{"compound": "AlN(10-10) terminated by Al–OH and N–H groups (one per surface Al and N, respectively)", "system": "reaction O-H* + AlMe3 → O-AlMe2* + CH4 (first ligand exchange), 0.93 nm² surface cell", "method": "r2SCAN+rVV10", "TS bond length of the new H-C bond [angstrom]": 1.67, "TS bond length of the new Al-O bond [angstrom]": 1.93, "TS bond length of the scissile O-H bond [angstrom]": 1.05, "TS bond length of the scissile Al-C bond [angstrom]": 2.16, "lower bound on the magnitude of the TS imaginary frequency [cm^-1]": 353}
{"compound": "α-cristobalite SiO2(101) at a hydroxyl coverage of 4.9 nm⁻² (one OH per silanol Si)", "system": "reaction Mg-O-H* + AlMe3 → Mg-O-AlMe2* + CH4 (next cycle's ligand exchange; following O-H* + MgCp2 → O-Mg(C5H5)* + CpH and then O-Mg(C5H5)* + H2O → O-Mg(OH)* + CpH; the grafted Mg is bonded to two O and one OH of the surface), 1.63 nm² surface cell", "method": "r2SCAN+rVV10", "remark": "the reference surface relaxed to a lower form; the starting fragment isn't quite the equation's; the surface rearranged as it relaxed", "TS bond length of the new H-C bond [angstrom]": 1.44, "TS bond length of the new Al-O bond [angstrom]": 1.79, "TS bond length of the scissile O-H bond [angstrom]": 1.24, "TS bond length of the scissile Al-C bond [angstrom]": 2.14, "lower bound on the magnitude of the TS imaginary frequency [cm^-1]": 1294}